According to r2SCAN, tetragonal Ca4Ag2N (I41/amd) has a principal EFG component Vzz at the Ag site of 2.65 ×10²¹ V/m², a η of the EFG at Ag of 0.70, a principal EFG component Vzz at the N site of -0.04 ×10²¹ V/m², a η of the EFG at N of 0.00, a N quadrupolar coupling constant CQ (absolute value) of 0.021 MHz and a highest zero-field quadrupole resonance frequency of the N nuclei of 0.016 MHz.
At the r2SCAN+rVV10 level, orthorhombic CaYAuTe2Se (Cmcm) shows a formation energy per atom of -1.39 eV per atom.
According to r2SCAN+rVV10, monoclinic GaGeS3 (C2/m) has a cell volume per atom of 21.7 A^3/atom.
At the r2SCAN level, cubic V3Ga2C (P4132) shows a B0 of 206 GPa.
According to r2SCAN, tetragonal Ni5Rh4 (I4/mmm) has a ρλ product along the least favorable axis of 10.1 ×10⁻¹⁶ Ω m² and a spin polarisation of the current of 53 %.
According to r2SCAN, tetragonal Ti4WIn3 (P4/mmm) has a cell volume per atom of 18.3 A^3/atom.
According to r2SCAN, tetragonal ThCuPO (P4/nmm) has a DOS at the Fermi level of 0.035 per eV per atom.
At the r2SCAN level, orthorhombic Sc5Ni4Ge6 (Immm) shows a minimum nickel–germanium bond distance d_min of 2.35 Å and a minimum scandium–germanium bond distance d_min of 2.66 Å.
At the r2SCAN level, tetragonal LaVSi (P4/nmm) shows a magnetization M of 0.00 μB per atom.
At the r2SCAN level, orthorhombic Ta12Sn3Bi (Pmmm) shows an unscreened Drude plasma frequency ħω_p of 3.39 eV, a position of the lowest plasmon resonance of 19.53 eV, a solar absorptance of an opaque sample of 44 %, a visible light transmittance of a 10 nm film of 17 %, a hyperbolic bandwidth of 0.00 eV and an absorptive part ε2 of the interband dielectric function averaged from 800 to 2500 nm of 33.
At the r2SCAN level, rhombohedral MnScCr2Se6 (R3) shows a log-log slope of magnetic moment versus volume of 0.59 and a bulk modulus (K) of 73.4 GPa.
At the r2SCAN+rVV10 level, monoclinic PtAu2In2Bi2 (C2/m) shows a R(450 nm) of 67 %, a R(550 nm) of 70 %, a R(633 nm) of 69 % and a R(650 nm) of 69 %.
At the r2SCAN level, Au14SbAs (Amm2) shows a DOS at the Fermi level of 0.26 per eV per atom.
At the r2SCAN+rVV10 level, orthorhombic RbCaBr3 (Pnma) shows an electron band mass of 0.36 m_e.
At the r2SCAN level, Zr3ZnN (Pm-3m) shows an Im ε_inter at ħω = 0.5 eV of 15, an Im ε_inter at ħω = 0.75 eV of 30, an Im ε_inter at ħω = 1 eV of 27, an Im ε_inter at ħω = 1.25 eV of 25, an Im ε_inter at ħω = 1.5 eV of 20 and an Im ε_inter at ħω = 2 eV of 25.
According to r2SCAN+U, monoclinic La2CoSnO6 (C2/m) has an electron band mass of 44.00 m_e.
According to r2SCAN+rVV10, Y2BiSe (R-3m) has a Drude plasma frequency of 3.93 eV, an rms electron group velocity at EF of 6.19 ×10⁵ m/s, a product of electrical resistivity ρ and carrier mean free path λ of 20.5 ×10⁻¹⁶ Ω m², a minimum plasma frequency of 3.65 eV, a highest plasma frequency ωp in any direction of 4.06 eV and a ρ0λ along the best axis of 19.4 ×10⁻¹⁶ Ω m².
At the r2SCAN+U shifted to the HSE06 gap level, triclinic Zn2FeV3O11 (P-1) shows a RI at 589 nm (vibration direction 36° from a) of 2.21, a 589 nm refractive index along an indicatrix axis inclined at 23° to b of 2.28 and a n(589 nm) at 50° from c of 2.29.
According to r2SCAN, Rh2AgSi (P4/mmm) has an Im ε_inter at ħω = 0.5 eV of 37, an Im ε_inter at ħω = 0.75 eV of 26, an Im ε_inter at ħω = 1 eV of 25, an Im ε_inter at ħω = 1.25 eV of 22, an Im ε_inter at ħω = 1.5 eV of 23 and an Im ε_inter at ħω = 2 eV of 17.
According to r2SCAN, orthorhombic Y2HfCo (Pnma) has a DOS at the Fermi level of 1.06 per eV per atom.
According to r2SCAN, tetragonal Pt5InGa (P4/mmm) has a minimum platinum–gallium bond distance d_min of 2.53 Å and a minimum platinum–indium bond distance d_min of 2.82 Å.
According to r2SCAN, rhombohedral Y4Zn3Sn (R-3m) has a R(450 nm) of 52 %, a R(550 nm) of 53 %, a R(633 nm) of 56 % and a R(650 nm) of 55 %.
At the r2SCAN level, tetragonal LiMnP (P4/nmm) shows a cell volume per atom of 15.8 A^3/atom.
At the r2SCAN+rVV10 level, stannite-type Cu2HgSnTe4 shows a mean atoms-in-molecules (AIM) charge on Cu of 0.21 e, a mean atoms-in-molecules (AIM) charge on Hg of 0.14 e, a mean atoms-in-molecules (AIM) charge on Sn of 0.76 e and a mean atoms-in-molecules (AIM) charge on Te of -0.33 e.